Computed values

non-crystalline Fe-B-Co-Ni (17 at.% B, 14 at.% Co and 7 at.% Ni, balance Fe) | r2SCAN (remark: a learned potential made the glass) | mass density (ρ): 7.644 g/cc | average coordination number: 12.3 | average bond length: 2.475 Å | formation energy relative to the pure elements: 0.0205 eV per atom
Si33.8Mg3.8O44.3N18.1 glass | r²SCAN+rVV10 (remark: a learned potential made the glass) | mass density (ρ): 2.604 g/cc | tensile modulus: 111 GPa | average cation coordination number: 4.06 | average bond length: 1.716 Å | formation energy relative to the pure elements: -2.32 eV per atom